Computed values

VSn4Se10 (C2/m), sheet, 1 layer by rVV10 => D(E) averaged from about 0.2 eV below to about 0.2 eV above E_F 0.313 states/eV per atom, spin polarization near the Fermi level 51.67 %, max. atomic spin moment m_s 1.037 Bohr magnetons
PdSc2Mg2(110) slab (I4/mmm), 6.9 Å slab by SevenNet-l3i5 (machine-learned potential) => surface energy 0.72 J m-2
CrScS3 (R-3), Hf_Sc center, site fraction 1/6 by LDA => M_tot per cell 18.99 Bohr magnetons, max. atomic spin moment m_s 2.948 Bohr magnetons
CuMoTi(100) slab (P4/nmm), 4.7 Å slab by r2SCAN+D3(BJ) => D(E) averaged from about 0.2 eV below to about 0.2 eV above E_F 0.882 states/eV per atom
In3Sn (Pm-3m), (111) surface, 13.6 Å film by HISS (remark: doubtful: it includes the strain energy of another functional's geometry) => surface energy 0.42 J m-2
AlGa3La (I4mm) by r2SCAN+SOC (remark: doubtful: it includes the strain energy of another functional's geometry) => E_form -0.53 eV per atom
D0c AlPt3 by r²SCAN => D(E) averaged from about 0.4 eV below to about 0.4 eV above E_F 0.481 states/eV per atom
Ag2PtSr5 (C2/c) by PBEsol => D(E) averaged from about 0.4 eV below to about 0.4 eV above E_F 0.584 states/eV per atom
InHf4MgN2 (P-6m2) by PBEsol => D(E) averaged from about 0.2 eV below to about 0.2 eV above E_F 0.414 states/eV per atom, isotropic shear modulus μ (Hill approximation) 84.35 GPa, VRH Young's modulus 209.4 GPa, single-crystal elastic constant C11 260.9 GPa, single-crystal elastic constant C12 63.53 GPa, single-crystal elastic constant C13 89.16 GPa
lanthanum scandate (LaScO3) (P2_1/m) by TASK (remark: doubtful) => average electron effective mass 1.71 m0
Pt3PdTe3Se5 (R3) by r²SCAN (remark: doubtful: differences from other cells or methods may come from unequal k-meshes, smearings or other settings) => isotropic shear modulus μ (Hill approximation) 27.90 GPa, VRH Young's modulus 76.59 GPa
Hg2Cd2ZnSe2Te3 (Cm) by HSE06 => formation energy referenced to the Cm phases of Cd3Hg2Se2Te3 and Zn3Hg2Se2Te3 3.264 meV per atom